First-principles data

formula  space group  system  functional  remark  result  measured
monoclinic Pb₄SSeTe₂  C2  -  HSE06 hybrid DFT  -  density ρ 7.807 g/cm3; mean NN distance 2.997 Å; a 8.879 Å; lattice constant b 18.10 Å; c-axis lattice parameter 7.724 Å; angle between the a and c axes of the conventional cell 125.0 °  -
tetragonal CuAlSiO₄  I4̄  -  DFT (PBEsol)  -  density ρ 3.654 g/cm3; mean NN distance 1.725 Å; a 4.606 Å; c-axis lattice parameter 7.822 Å; Cu-site bond length averaged over the 4 nearest neighbours 2.106 Å  -
tetragonal In₂Ge₂O₇  P4₃2₁2  -  r2SCAN meta-GGA  -  density ρ 6.077 g/cm3; mean NN distance 1.825 Å; a 6.670 Å; c-axis lattice parameter 11.96 Å; In-site bond length averaged over the 7 nearest neighbours 2.251 Å  -
tetragonal V₄WIr₅  P4/mmm  -  r2SCAN meta-GGA  -  density ρ 16.04 g/cm3; mean NN distance 2.672 Å; a 2.748 Å; c-axis lattice parameter 18.48 Å; W-site bond length averaged over the 12 nearest neighbours 2.752 Å  -
orthorhombic PbAg₂SnS₄  Imma  -  r2SCAN meta-GGA  -  density ρ 6.588 g/cm3; mean NN distance 2.720 Å; a 7.721 Å; lattice constant b 7.902 Å; c-axis lattice parameter 11.07 Å; closest interatomic contact involving lead 2.849 Å  -
tetragonal Hf₂Ir₂Co₂InSn  P4̄m2  -  r2SCAN meta-GGA  -  density ρ 13.91 g/cm3; mean NN distance 2.760 Å; a 4.521 Å; c-axis lattice parameter 6.382 Å; Sn-site bond length averaged over the 8 nearest neighbours 2.761 Å  -
TiMoCo6  P4/mmm  P4/mmm order with 33% unlike pairs  r2SCAN meta-GGA  -  density ρ 9.256 g/cm3; mean NN distance 2.497 Å  -
ScRhNiSn  F-43m  -  r2SCAN meta-GGA  -  density ρ 8.498 g/cm3; mean NN distance 2.743 Å; a 6.335 Å; Ni-site bond length averaged over the 12 nearest neighbours 2.885 Å  -
trigonal RhPt₆Ag₃  P3m1  -  r2SCAN meta-GGA  -  density ρ 16.91 g/cm3; mean NN distance 2.761 Å; a 2.768 Å; c-axis lattice parameter 23.63 Å; Rh-site bond length averaged over the 12 nearest neighbours 2.758 Å  -
orthorhombic Zn₂Ga₃AlIn₂  Immm  -  r2SCAN meta-GGA  -  density ρ 6.593 g/cm3; mean NN distance 2.933 Å  -
trigonal HfTaNbN₃  P3m1  -  r2SCAN meta-GGA  -  density ρ 12.48 g/cm3; mean NN distance 2.205 Å; a 3.136 Å; c-axis lattice parameter 7.724 Å; Hf-site bond length averaged over the 6 nearest neighbours 2.220 Å  -
orthorhombic KTlAu₂I₄  I222  -  HSE06 hybrid DFT  -  density ρ 5.666 g/cm3; mean NN distance 2.829 Å; a 8.553 Å; lattice constant b 8.645 Å; c-axis lattice parameter 9.076 Å; K-site bond length averaged over the 8 nearest neighbours 3.841 Å  -
tetragonal CaNi₂AlAs  I4̄m2  -  r2SCAN meta-GGA  -  density ρ 5.283 g/cm3; mean NN distance 2.533 Å; a 4.066 Å; c-axis lattice parameter 9.862 Å; As-site bond length averaged over the 4 nearest neighbours 2.386 Å  -
rhombohedral VTi₅Al₂  R3̄m  -  DFT (PBEsol)  -  density ρ 4.529 g/cm3; mean NN distance 2.696 Å; a 4.474 Å; c-axis lattice parameter 21.84 Å; Ti-site bond length averaged over the 8 nearest neighbours 2.743 Å  -
MgSnCl6  R-3  -  HSE06 hybrid DFT  -  density ρ 3.061 g/cm3; mean NN distance 2.461 Å; a 6.275 Å; c-axis lattice parameter 16.98 Å; Cl-site bond length averaged over the 2 nearest neighbours 2.490 Å  -
tetragonal Fe₂Co₄AlIn  P4/nmm  -  r2SCAN meta-GGA  -  density ρ 8.319 g/cm3; mean NN distance 2.496 Å; a 4.077 Å; c-axis lattice parameter 11.75 Å; In-site bond length averaged over the 8 nearest neighbours 2.564 Å  -
monoclinic ordered RuGe₀.₄Si₀.₆  P2/m  -  DFT (PBEsol)  -  density ρ 9.518 g/cm3; mean NN distance 2.523 Å; a 6.594 Å; lattice constant b 2.946 Å; c-axis lattice parameter 6.599 Å; angle between the a and c axes of the conventional cell 90.19 °  -
rhombohedral Cr₃Zn₃O₈  R3̄m  -  r2SCAN meta-GGA  -  density ρ 5.480 g/cm3; mean NN distance 1.972 Å; a 5.904 Å; c-axis lattice parameter 14.46 Å; Cr-site bond length averaged over the 6 nearest neighbours 1.974 Å  -
B20 CrSi  -  -1.5% (110) biaxial strain  r2SCAN meta-GGA  -  density ρ 5.730 g/cm3; mean NN distance 2.272 Å; min. Cr–1NN distance 2.261 Å; longest Cr bond length in the first coordination shell 2.829 Å; out-of-plane strain normal to (110) 1.050 %  unstrained CrSi (cubic, P213): density = 5.43 g/cm³ (theoretical density)
orthorhombic CsMg₂Cd₂As₃  Pmmm  -  HSE06 hybrid DFT  -  density ρ 4.737 g/cm3; mean NN distance 2.840 Å; a 4.484 Å; lattice constant b 4.511 Å; c-axis lattice parameter 10.94 Å; closest interatomic contact involving cadmium 2.654 Å  -
orthorhombic Nb₄Co₃Ni  Amm2  -  DFT (PBEsol)  -  density ρ 9.132 g/cm3; mean NN distance 2.539 Å; a 4.202 Å; lattice constant b 2.811 Å; c-axis lattice parameter 18.69 Å; Nb-site bond distance averaged over the first neighbor shell 2.694 Å  -
monoclinic Pb₃Zn₄Te₇  Cm  -  HSE06 hybrid DFT  -  density ρ 5.911 g/cm3; mean NN distance 2.742 Å; a 14.85 Å; lattice constant b 4.448 Å; c-axis lattice parameter 15.11 Å; angle between the a and c axes of the conventional cell 90.67 °  -
monoclinic Hf₆C₃N  C2  -  r2SCAN meta-GGA  -  density ρ 12.66 g/cm3; mean NN distance 2.245 Å; a 5.618 Å; lattice constant b 9.834 Å; c-axis lattice parameter 5.616 Å; angle between the a and c axes of the conventional cell 108.6 °  -
Mn2Co2PtNi3  C2/m  -  DFT (PBEsol)  not the ground state  density ρ 10.87 g/cm3; mean NN distance 2.519 Å; a 8.768 Å; lattice constant b 5.041 Å; c-axis lattice parameter 5.038 Å; angle between the a and c axes of the conventional cell 124.7 °  -